[r2SCAN+rVV10] Ba2Au2Bi (Immm): average volume per atom = 31 Å³/atom
[r²SCAN] Nb5Si2P (I4/mcm): avg. Bader vol. (Nb) = 15.1 Å³, avg. Bader vol. (Si) = 16.0 Å³, avg. Bader vol. (P) = 19.1 Å³
[r2SCAN+U] NiAgK2Cl6 (#87): average volume per atom = 24 Å³/atom
[r2SCAN shifted to the HSE06 gap] RuAgCl6 (#148): computed energy difference ΔE (absorption onset minus band gap) = 0.03 eV, threshold energy for direct absorption of 10 per micrometer = 1.19 eV, direct optical absorption coefficient α at λ = 589 nm = 25 per μm, η_max of an ideal 0.5 μm thick solar cell (direct transitions only) = 30.8 %